U2Co3Ge [P63/mmc] by r2SCAN -> high-frequency edge of the phonon DOS 322 1/cm, mean vibrational frequency 162 1/cm, equivalent Debye temperature for the first phonon frequency moment 311 K, largest phonon DOS gap 0 1/cm, zero-point vibrational energy (ZPVE) 30.2 meV per atom, gravimetric heat capacity at constant volume (298 K) 0.195 J/g·K
Y<sub>2</sub>RhSi<sub>2</sub> [C2/m, No. 12] by r2SCAN -> high-frequency edge of the phonon DOS 375 1/cm, mean vibrational frequency 198 1/cm, equivalent Debye temperature for the first phonon frequency moment 381 K, largest phonon DOS gap 47 1/cm, zero-point vibrational energy (ZPVE) 36.9 meV per atom, gravimetric heat capacity at constant volume (298 K) 0.340 J/g·K